Simulation summary

Al2SeS (space group R3m), freestanding sheet, 1 layer / PBEsol+D3 (remark: doubtful) / valence band maximum below the vacuum level 6.04 eV
InGaSe2 (space group Cm), freestanding sheet, 3 layers / PBE+D3(BJ) / valence band maximum below the vacuum level 5.35 eV
magnesium orthosilicate (Mg2SiO4) (space group Pbam), (010) slab, 13.2 Å film / DFT-PBEsol / valence band maximum below the vacuum level 5.87 eV
Sc3In2N5(100) surface (space group C2/m), 9.3 Å film / DFT (LDA) / valence band maximum below the vacuum level 3.78 eV
wolframite-type scandium tantalate(001) surface, 7.6 Å film / DFT (LDA) / valence band maximum below the vacuum level 6.81 eV
gray tin (tin), (111) slab, 15.1 Å film, hydrogen-capped / DFT-r2SCAN / valence band maximum below the vacuum level 4.64 eV
α-bismuth(III) telluride, freestanding sheet, 2 layers / r2SCAN+D4 / valence band maximum below the vacuum level 5.31 eV [measured: Bi2Te3 (R-3m): ionisation energy 5.3 eV (photoemission threshold)]
SnGe5(11-20) surface (space group P3m1), 8.4 Å film, hydrogen-capped / DFT-PBE / valence band maximum below the vacuum level 4.52 eV